compound; symmetry; case; functional; mean electronic dielectric constant ε∞; long-wavelength index of refraction (isotropic average)
GaNaSe2O8; C2/m, monoclinic; with the lattice vectors of AgGaSe2O8; HLE16; 2.630; 1.622